DFT results

According to G0W0@r²SCAN, Ta3AlC2 MAX phase has a G0W0 electron lifetime at 2 eV of 12.0 fs, an electron IMFP at 2 eV (G0W0) of 4.7 nm, an electron IMFP at 5 eV (G0W0) of 0.8 nm, a hot-hole lifetime at 2 eV (G0W0) of 13.7 fs and a G0W0 hole inelastic mean free path at 2 eV of 5.3 nm. According to G0W0@r²SCAN, orthorhombic MoCr3 (space group No. 63) has a G0W0 electron lifetime at 2 eV of 11.9 fs, an electron IMFP at 2 eV (G0W0) of 2.8 nm, an electron IMFP at 5 eV (G0W0) of 1.0 nm, a hot-hole lifetime at 2 eV (G0W0) of 14.2 fs and a G0W0 hole inelastic mean free path at 2 eV of 3.4 nm. According to G0W0@r²SCAN, monoclinic Hf5N2 (space group No. 15) has a G0W0 electron lifetime at 2 eV of 4.7 fs, an electron IMFP at 2 eV (G0W0) of 1.1 nm, an electron IMFP at 5 eV (G0W0) of 0.4 nm, a hot-hole lifetime at 2 eV (G0W0) of 2.8 fs and a G0W0 hole inelastic mean free path at 2 eV of 0.62 nm. At the G0W0@r²SCAN level, cubic BaAgGa (space group No. 198) (start: r²SCAN) shows a G0W0 electron lifetime at 2 eV of 4.1 fs, an electron IMFP at 2 eV (G0W0) of 1.5 nm, a hot-hole lifetime at 2 eV (G0W0) of 2.5 fs, a G0W0 hole inelastic mean free path at 2 eV of 1.0 nm and an electron IMFP at 5 eV (G0W0) of 0.4 nm. According to G0W0@r²SCAN, hexagonal MoOs3 (space group No. 194) has a G0W0 electron lifetime at 2 eV of 11.6 fs, an electron IMFP at 2 eV (G0W0) of 6.0 nm, an electron IMFP at 5 eV (G0W0) of 1.8 nm, a hot-hole lifetime at 2 eV (G0W0) of 7.0 fs and a G0W0 hole inelastic mean free path at 2 eV of 2.6 nm. According to G0W0@r²SCAN, rock-salt scandium arsenide (space group No. 225) has a G0W0 electron lifetime at 2 eV of 16.0 fs, an electron IMFP at 2 eV (G0W0) of 7.8 nm, an electron IMFP at 5 eV (G0W0) of 2.0 nm, a hot-hole lifetime at 2 eV (G0W0) of 14.3 fs and a G0W0 hole inelastic mean free path at 2 eV of 5.4 nm. At the G0W0@r²SCAN level, tetragonal Nb3P2 (space group No. 83) (start: r²SCAN) shows a G0W0 electron lifetime at 2 eV of 7.0 fs, an electron IMFP at 2 eV (G0W0) of 1.9 nm, a hot-hole lifetime at 2 eV (G0W0) of 8.3 fs, a G0W0 hole inelastic mean free path at 2 eV of 1.6 nm and an electron IMFP at 5 eV (G0W0) of 0.4 nm. According to G0W0@r²SCAN, C40 NbSi2 (space group P6222) has a G0W0 electron lifetime at 2 eV of 14.5 fs, an electron IMFP at 2 eV (G0W0) of 4.1 nm, an electron IMFP at 5 eV (G0W0) of 1.1 nm, a hot-hole lifetime at 2 eV (G0W0) of 12.1 fs and a G0W0 hole inelastic mean free path at 2 eV of 2.81 nm. According to G0W0@r²SCAN, HfZr3N4 (space group R-3m) has a G0W0 electron lifetime at 2 eV of 7.2 fs, an electron IMFP at 2 eV (G0W0) of 6.7 nm, an electron IMFP at 5 eV (G0W0) of 1.1 nm, a hot-hole lifetime at 2 eV (G0W0) of 6.4 fs and a G0W0 hole inelastic mean free path at 2 eV of 5.73 nm. At the G0W0@r²SCAN level, Sc3HfN4 (space group Cmmm) shows a G0W0 electron lifetime at 2 eV of 6.6 fs, an electron IMFP at 2 eV (G0W0) of 5.3 nm and an electron IMFP at 5 eV (G0W0) of 0.8 nm. At the G0W0@r²SCAN level, tetragonal tetrapalladium sulfide (Pd4S) (space group No. 114) shows a G0W0 electron lifetime at 2 eV of 7.6 fs, an electron IMFP at 2 eV (G0W0) of 3.4 nm, an electron IMFP at 5 eV (G0W0) of 1.3 nm, a hot-hole lifetime at 2 eV (G0W0) of 2.3 fs and a G0W0 hole inelastic mean free path at 2 eV of 0.3 nm. According to G0W0@r²SCAN, orthorhombic SrPd (space group No. 63) has a G0W0 electron lifetime at 2 eV of 5.7 fs, an electron IMFP at 2 eV (G0W0) of 2.2 nm, an electron IMFP at 5 eV (G0W0) of 0.7 nm, a hot-hole lifetime at 2 eV (G0W0) of 5.9 fs and a G0W0 hole inelastic mean free path at 2 eV of 0.8 nm.